## Sc2Cu3CsS5 [#63]
r2SCAN results
band centre from the valence band top (filled shells, S 3p): -3.65 eV

## AlInBaTe4 [#125]
r²SCAN+rVV10 results
elastic constant (C11): 38.7 GPa
elastic constant (C12): 15.3 GPa
elastic constant (C13): 13.9 GPa
elastic constant (C33): 58.4 GPa
elastic constant (C44): 12.5 GPa
elastic constant (C66): 13.8 GPa

## FeY6As2 [#26]
r2SCAN results
density: 5.41 g/cm³

## CuPt2Rh [#123]
r2SCAN results
interband ε2 (0.5 eV): 159
interband ε2 (0.75 eV): 99
interband ε2 (1 eV): 75
interband ε2 (1.25 eV): 43
interband ε2 (1.5 eV): 31
interband ε2 (2 eV): 21